Relaxed structures from a DFT study of these cases:
- a 2-atom Nb cluster on Si(100)-(2×1), with one H on each dimer atom
- a single Nb adatom on Si(100)-(2×1), with one H on each dimer atom
- a 3-atom Nb cluster on Si(100)-(2×1), with one H on each dimer atom

They can include metastable forms and reference structures, such as a clean host or a free molecule. Learned potentials proposed many of the starting structures, and made any amorphous part.

A slab (H24NbSi56, net moment 1 μB), relaxed in r2SCAN+rVV10 with the first 32 atoms held:
81
Lattice="10.8715 0 0 0 10.8715 0 0 0 28.8" pbc="T T F"
H 0.804 0.807 2.006
H 6.238 0.805 2
H 1.911 1.913 2.006
H 7.349 1.916 2
H 3.522 3.525 2.006
H 8.956 3.523 2
H 4.629 4.631 2.006
H 10.066 4.633 2
H 0.802 6.241 2
H 6.24 6.243 2.006
H 7.347 7.349 2.006
H 1.913 7.351 2
H 3.52 8.959 2
H 8.958 8.961 2.006
H 4.631 10.069 2
H 10.064 10.067 2.006
Si -0.001 0.001 2.928
Si 5.434 0.001 2.928
Si 2.716 2.719 2.928
Si 8.152 2.719 2.928
Si -0.001 5.437 2.928
Si 5.434 5.437 2.928
Si 2.716 8.155 2.928
Si 8.152 8.155 2.928
Si 4.076 1.36 4.287
Si 9.511 1.36 4.287
Si 1.358 4.078 4.287
Si 6.793 4.078 4.287
Si 4.076 6.796 4.287
Si 9.511 6.796 4.287
Si 1.358 9.514 4.287
Si 6.793 9.514 4.287
Si 8.138 0.015 5.64
Si 5.449 2.705 5.639
Si 10.859 2.736 5.637
Si 8.169 5.426 5.637
Si 5.418 8.167 5.637
Si 2.728 10.856 5.637
Si 2.697 5.457 5.66
Si 0.019 8.134 5.66
Si 1.358 1.36 6.929
Si 4.082 4.072 6.939
Si 6.794 6.796 6.929
Si 9.506 9.52 6.939
Si 6.792 1.359 7.023
Si 9.551 4.118 7.057
Si 1.357 6.795 7.107
Si 4.034 9.472 7.057
Si 10.855 0.025 8.252
Si 2.734 2.695 8.252
Si 5.459 5.421 8.253
Si 8.13 8.171 8.252
Si 8.19 2.755 8.372
Si 5.399 10.834 8.369
Si 0.005 5.443 8.528
Si 2.709 8.146 8.528
Si 3.984 1.37 9.742
Si 9.61 1.351 9.743
Si 6.784 4.174 9.744
Si 6.803 9.419 9.742
Si 1.448 3.977 9.75
Si 4.176 6.706 9.75
Si 9.411 6.886 9.751
Si 1.268 9.614 9.751
Nb 6.794 1.362 9.867
Si 3.278 4.876 10.931
Si 10.31 8.716 10.932
Si 2.205 0.502 11.011
Si 0.516 2.216 11.013
Si 4.997 3.159 10.952
Si 7.65 5.952 11.013
Si 5.936 7.642 11.012
Si 8.592 10.436 10.95
H 2.579 0.094 12.398
H 0.142 2.623 12.4
H 5.297 2.86 12.394
H 2.957 5.196 12.355
H 8.058 5.579 12.4
H 5.529 8.016 12.398
H 10.63 8.396 12.356
H 8.291 10.738 12.391

A slab (H24NbSi56, net moment 1 μB), relaxed in PBEsol with the first 32 atoms held:
81
Lattice="10.8715 0 0 0 10.8715 0 0 0 28.8" pbc="T T F"
H 0.804 0.807 2.006
H 6.238 0.805 2
H 1.911 1.913 2.006
H 7.349 1.916 2
H 3.522 3.525 2.006
H 8.956 3.523 2
H 4.629 4.631 2.006
H 10.066 4.633 2
H 0.802 6.241 2
H 6.24 6.243 2.006
H 7.347 7.349 2.006
H 1.913 7.351 2
H 3.52 8.959 2
H 8.958 8.961 2.006
H 4.631 10.069 2
H 10.064 10.067 2.006
Si -0.001 0.001 2.928
Si 5.434 0.001 2.928
Si 2.716 2.719 2.928
Si 8.152 2.719 2.928
Si -0.001 5.437 2.928
Si 5.434 5.437 2.928
Si 2.716 8.155 2.928
Si 8.152 8.155 2.928
Si 4.076 1.36 4.287
Si 9.511 1.36 4.287
Si 1.358 4.078 4.287
Si 6.793 4.078 4.287
Si 4.076 6.796 4.287
Si 9.511 6.796 4.287
Si 1.358 9.514 4.287
Si 6.793 9.514 4.287
Si 8.139 0.015 5.635
Si 5.448 2.706 5.635
Si 10.859 2.735 5.633
Si 8.168 5.426 5.633
Si 5.418 8.166 5.633
Si 2.728 10.857 5.633
Si 2.696 5.458 5.657
Si 0.02 8.134 5.657
Si 1.358 1.36 6.922
Si 4.082 4.072 6.933
Si 6.793 6.796 6.923
Si 9.506 9.52 6.932
Si 6.792 1.359 7.015
Si 9.56 4.127 7.047
Si 4.024 9.463 7.047
Si 1.357 6.795 7.1
Si 10.849 0.029 8.243
Si 2.739 2.69 8.243
Si 5.463 5.415 8.243
Si 8.124 8.177 8.243
Si 8.195 2.76 8.345
Si 5.393 10.829 8.342
Si 0.009 5.447 8.524
Si 2.705 8.143 8.524
Si 3.992 1.361 9.724
Si 9.6 1.36 9.725
Si 1.452 3.973 9.733
Si 6.793 4.165 9.726
Si 4.18 6.702 9.733
Si 9.407 6.889 9.734
Si 6.794 9.429 9.724
Si 1.264 9.618 9.733
Nb 6.794 1.362 9.833
Si 5.007 3.149 10.925
Si 3.295 4.859 10.9
Si 10.292 8.733 10.901
Si 8.582 10.445 10.923
Si 2.203 0.506 10.988
Si 0.518 2.213 10.989
Si 7.647 5.954 10.989
Si 5.94 7.639 10.988
H 2.986 5.167 12.342
H 10.601 8.425 12.343
H 2.57 0.099 12.389
H 0.15 2.619 12.391
H 5.306 2.85 12.379
H 8.053 5.588 12.391
H 5.533 8.007 12.389
H 8.282 10.746 12.377

A slab (H24NbSi56, net moment 1 μB), relaxed in rev-vdW-DF2 with the first 32 atoms held:
81
Lattice="10.8715 0 0 0 10.8715 0 0 0 28.8" pbc="T T F"
H 0.804 0.807 2.006
H 6.238 0.805 2
H 1.911 1.913 2.006
H 7.349 1.916 2
H 3.522 3.525 2.006
H 8.956 3.523 2
H 4.629 4.631 2.006
H 10.066 4.633 2
H 0.802 6.241 2
H 6.24 6.243 2.006
H 7.347 7.349 2.006
H 1.913 7.351 2
H 3.52 8.959 2
H 8.958 8.961 2.006
H 4.631 10.069 2
H 10.064 10.067 2.006
Si -0.001 0.001 2.928
Si 5.434 0.001 2.928
Si 2.716 2.719 2.928
Si 8.152 2.719 2.928
Si -0.001 5.437 2.928
Si 5.434 5.437 2.928
Si 2.716 8.155 2.928
Si 8.152 8.155 2.928
Si 4.076 1.36 4.287
Si 9.511 1.36 4.287
Si 1.358 4.078 4.287
Si 6.793 4.078 4.287
Si 4.076 6.796 4.287
Si 9.511 6.796 4.287
Si 1.358 9.514 4.287
Si 6.793 9.514 4.287
Si 8.142 0.011 5.65
Si 5.445 2.709 5.649
Si 10.86 2.734 5.646
Si 8.167 5.427 5.646
Si 5.419 8.165 5.647
Si 2.727 10.858 5.646
Si 2.697 5.457 5.67
Si 0.019 8.134 5.67
Si 1.358 1.36 6.95
Si 6.792 1.359 7.034
Si 4.08 4.074 6.962
Si 6.794 6.796 6.95
Si 9.507 9.518 6.962
Si 9.558 4.125 7.07
Si 1.357 6.795 7.125
Si 4.027 9.466 7.07
Si 10.854 0.026 8.282
Si 2.735 2.694 8.283
Si 5.46 5.42 8.283
Si 8.128 8.172 8.283
Si 8.195 2.76 8.387
Si 5.393 10.829 8.385
Si 0.007 5.445 8.558
Si 2.707 8.145 8.558
Si 3.985 1.363 9.776
Si 9.607 1.359 9.776
Si 1.447 3.976 9.787
Si 6.792 4.172 9.777
Si 4.177 6.707 9.787
Si 9.41 6.885 9.788
Si 6.796 9.421 9.775
Si 1.269 9.615 9.788
Nb 6.794 1.362 9.894
Si 5.005 3.151 10.994
Si 3.281 4.873 10.973
Si 10.306 8.719 10.974
Si 8.583 10.444 10.992
Si 2.208 0.501 11.06
Si 0.512 2.218 11.062
Si 7.652 5.949 11.062
Si 5.935 7.645 11.06
H 5.312 2.845 12.443
H 2.958 5.196 12.407
H 10.629 8.396 12.408
H 8.276 10.752 12.441
H 2.589 0.083 12.453
H 0.13 2.635 12.454
H 8.069 5.568 12.454
H 5.517 8.027 12.453

A slab (H24NbSi56, net moment 1 μB), relaxed in r2SCAN+rVV10 with the first 32 atoms held:
81
Lattice="10.8715 0 0 0 10.8715 0 0 0 28.8" pbc="T T F"
H 0.804 0.807 2.006
H 6.238 0.805 2
H 1.911 1.913 2.006
H 7.349 1.916 2
H 3.522 3.525 2.006
H 8.956 3.523 2
H 4.629 4.631 2.006
H 10.066 4.633 2
H 0.802 6.241 2
H 6.24 6.243 2.006
H 7.347 7.349 2.006
H 1.913 7.351 2
H 3.52 8.959 2
H 8.958 8.961 2.006
H 4.631 10.069 2
H 10.064 10.067 2.006
Si -0.001 0.001 2.928
Si 5.434 0.001 2.928
Si 2.716 2.719 2.928
Si 8.152 2.719 2.928
Si -0.001 5.437 2.928
Si 5.434 5.437 2.928
Si 2.716 8.155 2.928
Si 8.152 8.155 2.928
Si 4.076 1.36 4.287
Si 9.511 1.36 4.287
Si 1.358 4.078 4.287
Si 6.793 4.078 4.287
Si 4.076 6.796 4.287
Si 9.511 6.796 4.287
Si 1.358 9.514 4.287
Si 6.793 9.514 4.287
Si 8.128 0.026 5.645
Si 10.844 2.753 5.625
Si 8.168 5.407 5.632
Si 0.026 8.127 5.644
Si 5.4 8.181 5.625
Si 2.747 10.858 5.632
Si 5.46 2.694 5.671
Si 2.697 5.456 5.668
Si 1.341 1.359 6.894
Si 6.797 6.815 6.894
Si 9.515 9.512 6.906
Si 4.077 4.076 6.964
Si 9.508 4.075 7.044
Si 4.079 9.518 7.044
Si 6.8 1.354 7.097
Si 1.36 6.794 7.089
Si 8.165 8.151 8.224
Si 0.005 10.864 8.224
Si 2.67 2.644 8.298
Si 5.51 5.486 8.294
Si 10.846 5.42 8.446
Si 2.734 8.18 8.445
Si 8.196 2.717 8.458
Si 5.438 10.828 8.458
Si 9.598 1.266 9.711
Si 9.444 6.866 9.704
Si 6.891 9.428 9.711
Si 1.289 9.583 9.704
Si 4.028 1.311 9.774
Si 1.332 4.022 9.781
Nb 4.156 3.999 9.807
Si 6.839 4.127 9.772
Si 4.134 6.822 9.779
Si 10.378 8.649 10.91
Si 8.675 10.352 10.926
Si 2.191 0.477 10.957
Si 0.492 2.174 10.962
Si 7.677 5.963 10.954
Si 5.981 7.662 10.96
Si 2.722 5.433 11.09
Si 5.703 2.451 11.151
H 4.613 3.541 11.662
H 8.079 5.603 12.348
H 2.145 6.012 12.33
H 10.766 8.262 12.299
H 8.304 10.723 12.321
H 2.548 0.073 12.35
H 0.094 2.527 12.358
H 5.627 8.059 12.356

A slab (H24NbSi56, net moment 1 μB), relaxed in PBEsol with the first 32 atoms held:
81
Lattice="10.8715 0 0 0 10.8715 0 0 0 28.8" pbc="T T F"
H 0.804 0.807 2.006
H 6.238 0.805 2
H 1.911 1.913 2.006
H 7.349 1.916 2
H 3.522 3.525 2.006
H 8.956 3.523 2
H 4.629 4.631 2.006
H 10.066 4.633 2
H 0.802 6.241 2
H 6.24 6.243 2.006
H 7.347 7.349 2.006
H 1.913 7.351 2
H 3.52 8.959 2
H 8.958 8.961 2.006
H 4.631 10.069 2
H 10.064 10.067 2.006
Si -0.001 0.001 2.928
Si 5.434 0.001 2.928
Si 2.716 2.719 2.928
Si 8.152 2.719 2.928
Si -0.001 5.437 2.928
Si 5.434 5.437 2.928
Si 2.716 8.155 2.928
Si 8.152 8.155 2.928
Si 4.076 1.36 4.287
Si 9.511 1.36 4.287
Si 1.358 4.078 4.287
Si 6.793 4.078 4.287
Si 4.076 6.796 4.287
Si 9.511 6.796 4.287
Si 1.358 9.514 4.287
Si 6.793 9.514 4.287
Si 8.127 0.027 5.642
Si 10.839 2.759 5.621
Si 8.172 5.402 5.628
Si 0.028 8.126 5.642
Si 5.395 8.186 5.621
Si 2.751 10.853 5.629
Si 5.462 2.691 5.666
Si 2.696 5.458 5.664
Si 1.332 1.351 6.875
Si 4.077 4.076 6.95
Si 6.803 6.822 6.875
Si 9.514 9.511 6.898
Si 9.508 4.075 7.045
Si 4.078 9.517 7.045
Si 6.801 1.353 7.091
Si 1.36 6.793 7.084
Si 8.166 8.15 8.218
Si 0.004 10.86 8.218
Si 2.662 2.638 8.269
Si 5.515 5.491 8.267
Si 10.853 5.418 8.439
Si 2.735 8.172 8.44
Si 8.193 2.715 8.45
Si 5.439 10.832 8.45
Si 9.598 1.266 9.698
Si 9.446 6.863 9.691
Si 6.888 9.428 9.698
Si 1.291 9.579 9.691
Si 4.027 1.324 9.751
Si 1.348 4.017 9.764
Nb 4.157 3.996 9.758
Si 6.829 4.127 9.751
Si 4.137 6.804 9.763
Si 2.191 0.481 10.928
Si 0.502 2.169 10.934
Si 7.672 5.963 10.928
Si 5.985 7.652 10.933
Si 10.371 8.654 10.89
Si 8.675 10.351 10.906
Si 5.694 2.46 11.126
Si 2.746 5.408 11.088
H 4.575 3.579 11.611
H 2.558 0.088 12.336
H 0.113 2.525 12.345
H 8.065 5.596 12.336
H 5.628 8.04 12.344
H 10.76 8.266 12.292
H 8.301 10.725 12.313
H 2.178 5.978 12.351

A slab (H24NbSi56, net moment 1 μB), relaxed in rev-vdW-DF2 with the first 32 atoms held:
81
Lattice="10.8715 0 0 0 10.8715 0 0 0 28.8" pbc="T T F"
H 0.804 0.807 2.006
H 6.238 0.805 2
H 1.911 1.913 2.006
H 7.349 1.916 2
H 3.522 3.525 2.006
H 8.956 3.523 2
H 4.629 4.631 2.006
H 10.066 4.633 2
H 0.802 6.241 2
H 6.24 6.243 2.006
H 7.347 7.349 2.006
H 1.913 7.351 2
H 3.52 8.959 2
H 8.958 8.961 2.006
H 4.631 10.069 2
H 10.064 10.067 2.006
Si -0.001 0.001 2.928
Si 5.434 0.001 2.928
Si 2.716 2.719 2.928
Si 8.152 2.719 2.928
Si -0.001 5.437 2.928
Si 5.434 5.437 2.928
Si 2.716 8.155 2.928
Si 8.152 8.155 2.928
Si 4.076 1.36 4.287
Si 9.511 1.36 4.287
Si 1.358 4.078 4.287
Si 6.793 4.078 4.287
Si 4.076 6.796 4.287
Si 9.511 6.796 4.287
Si 1.358 9.514 4.287
Si 6.793 9.514 4.287
Si 10.843 2.755 5.634
Si 8.168 5.406 5.642
Si 5.399 8.182 5.634
Si 2.748 10.857 5.642
Si 8.128 0.025 5.656
Si 5.459 2.694 5.683
Si 2.699 5.455 5.68
Si 0.026 8.128 5.655
Si 1.337 1.355 6.909
Si 6.799 6.817 6.909
Si 9.514 9.511 6.927
Si 4.078 4.076 6.987
Si 6.8 1.353 7.115
Si 9.507 4.074 7.062
Si 1.361 6.793 7.107
Si 4.079 9.517 7.062
Si 2.665 2.641 8.323
Si 5.512 5.488 8.321
Si 8.164 8.149 8.255
Si 0.005 10.861 8.255
Si 8.196 2.717 8.484
Si 10.847 5.418 8.47
Si 2.736 8.178 8.471
Si 5.437 10.829 8.484
Si 9.597 1.266 9.748
Si 9.446 6.862 9.741
Si 6.888 9.428 9.748
Si 1.291 9.579 9.741
Si 4.026 1.311 9.806
Si 1.331 4.02 9.818
Nb 4.16 3.994 9.844
Si 6.841 4.128 9.806
Si 4.134 6.821 9.817
Si 2.193 0.473 11.002
Si 0.491 2.175 11.008
Si 7.68 5.96 11.001
Si 5.979 7.662 11.007
Si 10.379 8.646 10.955
Si 8.672 10.353 10.972
Si 2.728 5.425 11.146
Si 5.715 2.438 11.202
H 4.61 3.544 11.697
H 2.563 0.067 12.403
H 0.089 2.535 12.412
H 8.086 5.59 12.402
H 2.13 6.025 12.379
H 5.617 8.064 12.411
H 10.775 8.25 12.351
H 8.294 10.731 12.374

A slab (H24Nb2Si56), relaxed in r2SCAN+rVV10 with the first 32 atoms held:
82
Lattice="10.8715 0 0 0 10.8715 0 0 0 28.8" pbc="T T F"
H 0.804 0.807 2.006
H 6.238 0.805 2
H 1.911 1.913 2.006
H 7.349 1.916 2
H 3.522 3.525 2.006
H 8.956 3.523 2
H 4.629 4.631 2.006
H 10.066 4.633 2
H 0.802 6.241 2
H 6.24 6.243 2.006
H 7.347 7.349 2.006
H 1.913 7.351 2
H 3.52 8.959 2
H 8.958 8.961 2.006
H 4.631 10.069 2
H 10.064 10.067 2.006
Si -0.001 0.001 2.928
Si 5.434 0.001 2.928
Si 2.716 2.719 2.928
Si 8.152 2.719 2.928
Si -0.001 5.437 2.928
Si 5.434 5.437 2.928
Si 2.716 8.155 2.928
Si 8.152 8.155 2.928
Si 4.076 1.36 4.287
Si 9.511 1.36 4.287
Si 1.358 4.078 4.287
Si 6.793 4.078 4.287
Si 4.076 6.796 4.287
Si 9.511 6.796 4.287
Si 1.358 9.514 4.287
Si 6.793 9.514 4.287
Si 8.141 0.017 5.634
Si 5.452 2.699 5.649
Si 10.862 2.716 5.641
Si 2.749 5.425 5.621
Si 8.151 5.434 5.637
Si 5.398 8.183 5.647
Si 0.013 8.141 5.65
Si 2.733 10.858 5.662
Si 6.771 6.805 6.925
Si 9.509 9.535 6.94
Si 1.356 1.363 6.957
Si 9.476 4.049 7.008
Si 4.082 4.059 6.958
Si 1.454 6.809 6.998
Si 6.775 1.329 7.055
Si 4.067 9.515 7.1
Si 8.038 8.259 8.224
Si 0 0.007 8.286
Si 2.66 2.768 8.292
Si 5.464 5.42 8.264
Si 0.024 5.493 8.258
Si 5.413 0.028 8.494
Si 8.129 2.674 8.45
Si 2.714 8.139 8.501
Si 9.553 6.998 9.427
Si 3.981 1.459 9.718
Si 4.151 6.7 9.734
Si 9.579 1.295 9.798
Si 6.766 4.143 9.765
Si 1.226 9.506 9.753
Si 6.85 9.525 9.763
Si 1.421 4.015 9.892
Nb 9.591 4.336 10.037
Si 2.255 0.393 10.911
Si 7.778 6.096 10.859
Si 5.943 7.671 10.894
Si 0.607 2.123 11.034
Si 4.963 3.203 10.981
Si 3.267 4.923 11.009
H 0.662 6.7 10.956
Si 8.699 10.334 10.999
Si 10.404 8.545 11.115
Nb 10.124 6.071 11.811
H 9.768 4.156 11.908
H 2.642 0.061 12.315
H 5.643 7.945 12.331
H 5.324 2.791 12.369
H 2.93 5.331 12.41
H 8.252 10.747 12.365
H 0.334 2.336 12.481

A slab (H24Nb2Si56), relaxed in r2SCAN+rVV10 with the first 32 atoms held:
82
Lattice="10.8715 0 0 0 10.8715 0 0 0 28.8" pbc="T T F"
H 0.804 0.807 2.006
H 6.238 0.805 2
H 1.911 1.913 2.006
H 7.349 1.916 2
H 3.522 3.525 2.006
H 8.956 3.523 2
H 4.629 4.631 2.006
H 10.066 4.633 2
H 0.802 6.241 2
H 6.24 6.243 2.006
H 7.347 7.349 2.006
H 1.913 7.351 2
H 3.52 8.959 2
H 8.958 8.961 2.006
H 4.631 10.069 2
H 10.064 10.067 2.006
Si -0.001 0.001 2.928
Si 5.434 0.001 2.928
Si 2.716 2.719 2.928
Si 8.152 2.719 2.928
Si -0.001 5.437 2.928
Si 5.434 5.437 2.928
Si 2.716 8.155 2.928
Si 8.152 8.155 2.928
Si 4.076 1.36 4.287
Si 9.511 1.36 4.287
Si 1.358 4.078 4.287
Si 6.793 4.078 4.287
Si 4.076 6.796 4.287
Si 9.511 6.796 4.287
Si 1.358 9.514 4.287
Si 6.793 9.514 4.287
Si 2.725 0 5.649
Si 5.44 2.703 5.647
Si 2.712 5.444 5.643
Si 8.189 5.408 5.629
Si 5.432 8.165 5.634
Si 10.838 8.175 5.623
Si 8.133 0.023 5.671
Si 10.85 2.736 5.661
Si 6.84 6.802 6.896
Si 1.351 1.357 6.958
Si 4.095 4.081 6.96
Si 1.26 6.762 6.967
Si 4.084 9.509 7.02
Si 9.523 9.544 6.988
Si 6.778 1.376 7.087
Si 9.492 4.069 7.088
Si 5.59 5.375 8.22
Si 2.699 2.732 8.277
Si 2.675 8.03 8.258
Si 8.133 8.164 8.267
Si 0.067 10.85 8.343
Si 5.413 0.004 8.482
Si 8.152 2.699 8.504
Si 10.833 5.478 8.454
Si 4.171 6.638 9.494
Si 9.575 1.282 9.744
Si 1.371 4.072 9.707
Si 9.463 6.913 9.745
Si 3.938 1.43 9.809
Si 6.786 4.136 9.782
Si 6.809 9.397 9.764
Nb 3.93 9.145 10.029
Si 1.316 9.688 9.989
Si 3.245 4.941 10.808
Si 0.362 2.406 10.987
Si 4.934 3.232 10.951
Si 7.759 5.919 11.003
Si 10.323 8.711 11.026
Si 8.588 10.389 10.979
Si 2.048 0.729 11.13
Si 6.026 7.58 11.232
Nb 3.707 7.477 11.871
H 3.874 9.356 11.94
H 3.025 5.572 12.241
H 10.783 2.871 12.334
H 5.239 2.941 12.384
H 8.201 5.476 12.36
H 10.612 8.277 12.431
H 8.2 10.785 12.366
H 2.437 0.488 12.549

A slab (H24Nb2Si56), relaxed in r2SCAN+rVV10 with the first 32 atoms held:
82
Lattice="10.8715 0 0 0 10.8715 0 0 0 28.8" pbc="T T F"
H 0.804 0.807 2.006
H 6.238 0.805 2
H 1.911 1.913 2.006
H 7.349 1.916 2
H 3.522 3.525 2.006
H 8.956 3.523 2
H 4.629 4.631 2.006
H 10.066 4.633 2
H 0.802 6.241 2
H 6.24 6.243 2.006
H 7.347 7.349 2.006
H 1.913 7.351 2
H 3.52 8.959 2
H 8.958 8.961 2.006
H 4.631 10.069 2
H 10.064 10.067 2.006
Si -0.001 0.001 2.928
Si 5.434 0.001 2.928
Si 2.716 2.719 2.928
Si 8.152 2.719 2.928
Si -0.001 5.437 2.928
Si 5.434 5.437 2.928
Si 2.716 8.155 2.928
Si 8.152 8.155 2.928
Si 4.076 1.36 4.287
Si 9.511 1.36 4.287
Si 1.358 4.078 4.287
Si 6.793 4.078 4.287
Si 4.076 6.796 4.287
Si 9.511 6.796 4.287
Si 1.358 9.514 4.287
Si 6.793 9.514 4.287
Si 5.453 2.702 5.648
Si 10.856 2.731 5.644
Si 2.695 5.465 5.634
Si 5.428 8.145 5.633
Si 2.724 0.001 5.65
Si 8.151 0.011 5.652
Si 8.172 5.418 5.651
Si 0.023 8.13 5.656
Si 4.083 4.11 6.901
Si 6.793 6.785 6.946
Si 9.519 9.506 6.94
Si 1.36 1.383 6.955
Si 4.051 9.466 7.018
Si 6.801 1.362 7.055
Si 9.534 4.088 7.065
Si 1.355 6.78 7.087
Si 2.687 2.832 8.233
Si 10.864 0.007 8.269
Si 5.429 5.421 8.271
Si 8.143 8.159 8.26
Si 8.162 2.751 8.449
Si 5.44 10.75 8.367
Si 10.858 5.439 8.503
Si 2.721 8.146 8.468
Si 3.974 1.44 9.547
Si 4.156 6.751 9.728
Si 9.402 6.839 9.727
Si 1.281 9.537 9.729
Si 9.58 1.311 9.766
Si 1.431 4.053 9.767
Si 6.675 4.089 9.76
Si 6.838 9.376 9.774
Nb 6.436 1.383 10.141
Si 2.228 0.51 10.804
Si 10.368 8.61 10.931
Si 0.533 2.219 10.954
Si 3.186 5.046 10.988
Si 7.642 5.872 10.976
Si 5.953 7.59 10.999
Si 8.665 10.325 10.972
Si 4.872 3.385 11.33
Nb 4.733 1.097 11.961
H 6.606 1.286 12.043
H 2.833 0.263 12.239
H 2.737 5.489 12.343
H 10.718 8.267 12.344
H 0.231 2.521 12.385
H 8.056 5.517 12.367
H 5.56 7.99 12.388
H 8.402 10.586 12.415

A slab (H24Nb2Si56), relaxed in r2SCAN+rVV10 with the first 32 atoms held:
82
Lattice="10.8715 0 0 0 10.8715 0 0 0 28.8" pbc="T T F"
H 0.804 0.807 2.006
H 6.238 0.805 2
H 1.911 1.913 2.006
H 7.349 1.916 2
H 3.522 3.525 2.006
H 8.956 3.523 2
H 4.629 4.631 2.006
H 10.066 4.633 2
H 0.802 6.241 2
H 6.24 6.243 2.006
H 7.347 7.349 2.006
H 1.913 7.351 2
H 3.52 8.959 2
H 8.958 8.961 2.006
H 4.631 10.069 2
H 10.064 10.067 2.006
Si -0.001 0.001 2.928
Si 5.434 0.001 2.928
Si 2.716 2.719 2.928
Si 8.152 2.719 2.928
Si -0.001 5.437 2.928
Si 5.434 5.437 2.928
Si 2.716 8.155 2.928
Si 8.152 8.155 2.928
Si 4.076 1.36 4.287
Si 9.511 1.36 4.287
Si 1.358 4.078 4.287
Si 6.793 4.078 4.287
Si 4.076 6.796 4.287
Si 9.511 6.796 4.287
Si 1.358 9.514 4.287
Si 6.793 9.514 4.287
Si 8.139 0.017 5.635
Si 5.45 2.7 5.647
Si 10.861 2.716 5.644
Si 2.744 5.432 5.617
Si 8.153 5.432 5.642
Si 0.009 8.144 5.648
Si 5.401 8.18 5.651
Si 2.734 10.856 5.662
Si 6.774 6.802 6.937
Si 9.506 9.532 6.945
Si 1.355 1.36 6.962
Si 9.476 4.046 7.023
Si 4.08 4.066 6.952
Si 1.445 6.811 6.995
Si 6.773 1.33 7.057
Si 4.063 9.511 7.105
Si 8.07 8.225 8.244
Si 10.869 0.001 8.291
Si 2.662 2.774 8.28
Si 5.458 5.415 8.268
Si 0.054 5.466 8.277
Si 5.411 0.025 8.494
Si 8.122 2.673 8.454
Si 2.698 8.144 8.509
Si 9.616 6.999 9.474
Si 3.984 1.471 9.715
Si 4.141 6.697 9.73
Si 9.566 1.282 9.796
Si 6.758 4.136 9.775
Si 1.216 9.516 9.783
Si 6.863 9.513 9.76
Si 1.428 4.057 9.87
Nb 9.525 4.361 10.101
Si 7.757 6.111 10.838
Si 2.235 0.443 10.9
Si 5.934 7.671 10.879
Si 0.567 2.171 11.009
Si 4.954 3.206 10.987
Si 3.27 4.927 11.02
H 0.616 6.641 11.024
Si 8.702 10.325 11.006
Si 10.407 8.552 11.159
Nb 10.05 6.079 11.877
H 9.635 4.165 11.973
H 2.603 0.144 12.318
H 5.65 7.926 12.324
H 5.312 2.785 12.374
H 2.922 5.335 12.417
H 8.249 10.749 12.368
H 0.318 2.383 12.46

A slab (H24Nb2Si56), relaxed in r2SCAN+rVV10 with the first 32 atoms held:
82
Lattice="10.8715 0 0 0 10.8715 0 0 0 28.8" pbc="T T F"
H 0.804 0.807 2.006
H 6.238 0.805 2
H 1.911 1.913 2.006
H 7.349 1.916 2
H 3.522 3.525 2.006
H 8.956 3.523 2
H 4.629 4.631 2.006
H 10.066 4.633 2
H 0.802 6.241 2
H 6.24 6.243 2.006
H 7.347 7.349 2.006
H 1.913 7.351 2
H 3.52 8.959 2
H 8.958 8.961 2.006
H 4.631 10.069 2
H 10.064 10.067 2.006
Si -0.001 0.001 2.928
Si 5.434 0.001 2.928
Si 2.716 2.719 2.928
Si 8.152 2.719 2.928
Si -0.001 5.437 2.928
Si 5.434 5.437 2.928
Si 2.716 8.155 2.928
Si 8.152 8.155 2.928
Si 4.076 1.36 4.287
Si 9.511 1.36 4.287
Si 1.358 4.078 4.287
Si 6.793 4.078 4.287
Si 4.076 6.796 4.287
Si 9.511 6.796 4.287
Si 1.358 9.514 4.287
Si 6.793 9.514 4.287
Si 8.135 0.019 5.648
Si 5.448 2.702 5.641
Si 2.714 5.444 5.645
Si 8.181 5.414 5.634
Si 10.863 8.147 5.631
Si 5.42 8.172 5.643
Si 2.73 10.869 5.648
Si 10.846 2.743 5.653
Si 1.351 1.365 6.941
Si 6.824 6.805 6.908
Si 9.503 9.514 6.947
Si 4.092 4.074 6.951
Si 1.31 6.768 7.017
Si 6.806 1.383 7.065
Si 9.5 4.078 7.087
Si 4.085 9.526 7.051
Si 5.528 5.411 8.225
Si 2.718 2.715 8.267
Si 2.595 8.168 8.349
Si 8.134 8.157 8.27
Si 0.005 10.862 8.257
Si 5.47 0.014 8.451
Si 8.154 2.713 8.498
Si 10.861 5.445 8.472
Si 4.143 6.693 9.558
Si 9.556 1.25 9.726
Si 1.376 3.994 9.735
Si 9.462 6.884 9.729
Si 4.023 1.433 9.763
Si 6.755 4.158 9.761
Si 6.806 9.395 9.771
Si 1.224 9.554 9.781
Nb 4.103 9.15 10.143
Si 3.212 4.946 10.803
Si 0.461 2.197 10.922
Si 4.925 3.258 10.947
Si 2.182 0.5 10.967
Si 7.749 5.912 10.974
Si 10.31 8.676 10.998
Si 8.593 10.367 10.97
Si 6.088 7.595 11.327
Nb 3.8 7.432 11.96
H 3.946 9.311 12.03
H 2.968 5.552 12.241
H 0.123 2.546 12.335
H 8.186 5.466 12.332
H 2.436 0.256 12.413
H 5.236 2.956 12.375
H 10.706 8.277 12.384
H 8.241 10.783 12.361
